[DFT (r2SCAN)] monoclinic zirconium oxide, defect pair of Cl substituting for O and F substituting for O (ClO–FO), charge 0, on the O site with 3 Zr at 2.05 to 2.16 Å, atom: Cl with 4 Zr at 2.46 to 3.13 Å, 1 F at 2.59 Å and 8 O at 2.72 to 3.06 Å, part of the defect: ground-state Bader charge of Cl = -0.70 e
[r2SCAN on r2SCAN+rVV10 geometries] Si(100)-(2×1), with one F on each dimer atom, Cl atom (bonded to Ta; Cl-Ta 2.37 Å; one of 4 alike) of intact adsorbed TaCl5, coverage 0.85 per nm²: Bader charge on Cl in the ground state = -0.56 e, Cl Bader charge (core-hole state, incl. hole charge) = 0.05 e, core-hole-induced increase in the adsorbate's Bader electron count (overestimates CT) = 0.13
[r2SCAN on r2SCAN+rVV10 geometries] pristine palladium (111) substrate, Cl atom (in Cl4Mo; bonded to Mo, and to Pd of the surface; one of 4 alike) of the adsorbed product of the step MoCl5 → MoCl4* + Cl*, at a coverage of 0.95/nm² (remark: may be in another magnetic state; the product may have lower forms): Bader charge on Cl in the ground state = -0.49 e, initial-state ΔBE(Cl 2p3/2) range across like atoms (max − min) = 0.12 eV
[DFT (r2SCAN)] zirconium disilicide (ZrSi2) in Cmcm, Cl diffusing interstitially, minimum-energy state with Cl replacing and expelling an Si atom, at the highest saddle for diffusion within the (010) plane, 2 Zr and 8 Si around Cl, displaced host Si: Bader charge on Cl = -0.80 e, volume of the Cl atom's Bader basin = 19.1 Å3
[r2SCAN on r2SCAN+rVV10 geometries] hydroxylated wurtzite ZnO(0001) (5.6 bridging OH/nm²), Cl atom (bonded to B) of intact adsorbed BCl3, at a coverage of 0.92/nm² (remark: the slab has an unscreened polarization field; at best metastable, as a reacted form is lower; a bond of the surface opens): Bader charge on Cl in the ground state = -0.74 e, Cl Bader charge (core-hole state, incl. hole charge) = 0.04 e, core-hole-induced increase in the adsorbate's Bader electron count (overestimates CT) = 0.18
[r2SCAN on r2SCAN+rVV10 geometries] OH-covered β-Ga2O3(010) (terminal hydroxyl density 5.8 nm⁻², bridging hydroxyl density 5.8 nm⁻²), Cl atom (in Cl3Zr; bonded to Zr; accepting an H bond from O) of the adsorbed product of the step O-H* + ZrCl4 → O-ZrCl3* + HCl, at a coverage of 0.73/nm² (remark: the product may have lower forms): Bader charge on Cl in the ground state = -0.68 e, Cl Bader charge (core-hole state, incl. hole charge) = 0.02 e, core-hole-induced increase in the adsorbate's Bader electron count (overestimates CT) = 0.22
[r2SCAN on r2SCAN+rVV10 geometries] (111) facet of In2O3 in the bixbyite structure, hydroxylated to 3.4 bridging OH per nm², Cl atom (in Cl3Hf; bonded to Hf, and to In of the surface) of reacted HfCl4 (split into Cl3Hf (on In and O) and Cl (on In)), at a coverage of 0.56/nm² (remark: other products may be lower): Bader charge on Cl in the ground state = -0.66 e, Cl Bader charge (core-hole state, incl. hole charge) = 0.04 e, core-hole-induced increase in the adsorbate's Bader electron count (overestimates CT) = 0.25
[r2SCAN on r2SCAN+rVV10 geometries] β-Si3N4(0001) with 6.0 Si-H and 6.0 NH per nm², Cl atom (bonded to Hf; one of 4 alike) of intact adsorbed HfCl4, at a coverage of 0.67/nm²: Bader charge on Cl in the ground state = -0.58 e, Cl Bader charge (core-hole state, incl. hole charge) = 0.09 e, core-hole-induced increase in the adsorbate's Bader electron count (overestimates CT) = 0.10, initial-state ΔBE(Cl 2p3/2) range across like atoms (max − min) = 0.31 eV
[r2SCAN on r2SCAN+rVV10 geometries] hydroxylated hexagonal La2O3(0001) with a surface OH concentration of 10.0 × 10¹⁴ cm⁻², Cl atom (in Cl4Ta; bonded to Ta; one of 4 alike) of the adsorbed product of the step O-H* + TaCl5 → O-TaCl4* + HCl, at a coverage of 0.83/nm² (remark: one of several forms of this termination; the surface is metastable, as it has a lower form; the product may have lower forms; a little less sure, as it converged slowly): Cl Bader charge (core-hole state, incl. hole charge) = 0.08 e, core-hole-induced increase in the adsorbate's Bader electron count (overestimates CT) = 0.17
[r2SCAN on r2SCAN+rVV10 geometries] pristine gold (111) substrate, Cl atom (bonded to 3 Au of the surface) of the adsorbed product of the step SiH2Cl2 → SiH2Cl* + Cl*, at a coverage of 0.86/nm² (remark: the real surface's full reconstruction is left out; the product may have lower forms): Bader charge on Cl in the ground state = -0.43 e, Cl Bader charge (core-hole state, incl. hole charge) = 0.02 e, core-hole-induced increase in the adsorbate's Bader electron count (overestimates CT) = 0.59
[DFT (r2SCAN)] iridium dioxide (IrO2) in P42/mnm, Cl diffusing interstitially, equilibrium configuration Cl replacing O (host O ejected), highest transition state on the [001] path, Cl with 6 O and 6 Ir nearest neighbours: Bader charge on Cl = -0.14 e, volume of the Cl atom's Bader basin = 13.1 Å3
[r2SCAN on r2SCAN+rVV10 geometries] clean, distorted cubic TaN(100) surface, Cl atom (bonded to Ta of the surface) of reacted GaCl3 (split into Cl2Ga (on Ta) and Cl (on Ta)), at a coverage of 0.65/nm² (remark: the thin slab distorts; the surface is metastable, as it has a lower form; other products may be lower): Bader charge on Cl in the ground state = -0.67 e, Cl Bader charge (core-hole state, incl. hole charge) = -0.01 e, core-hole-induced increase in the adsorbate's Bader electron count (overestimates CT) = 0.46